DFT results

* CsCl-type ErAu: PBE+D3 formation energy per atom -0.88 eV atom⁻¹
* cubic cesium lead chloride: revPBE+D3 formation energy per atom -1.67 eV atom⁻¹
* Cs2HgSn3S8 (cesium mercury tin sulfide) (P2_12_12_1): HSE06+D3 formation energy per atom -0.75 eV atom⁻¹
* half-Heusler TiNiSb: rev-vdW-DF2 formation energy per atom -0.49 eV atom⁻¹
* chalcopyrite silver aluminum selenide: HSEsol formation energy per atom -0.75 eV atom⁻¹
* rock salt europium telluride: r²SCAN0 formation energy per atom -2.12 eV atom⁻¹ [experiment: formation enthalpy -389.9 kJ/mol]
* Pb2MnO4 (lead manganese oxide) (P-42_1c): DFT-PBE formation energy per atom -1.38 eV atom⁻¹
* inyoite (CaB3O3(OH)5·4H2O): revTPSS formation energy per atom -1.45 eV atom⁻¹
* Hg7InS6Cl5 (P-1): optB88-vdW formation energy per atom -0.52 eV atom⁻¹
* C15 ZrCr2: vdW-DF3-opt2 formation energy per atom -0.04 eV atom⁻¹
* mercuric sulfate (Pmn2_1): r²SCANh formation energy per atom -1.15 eV atom⁻¹ [experiment: formation enthalpy -704.17 kJ/mol, or -1.2164 eV/atom (298 K)]
* NaSi3BO8 (P-1): HSEsol formation energy per atom -2.84 eV atom⁻¹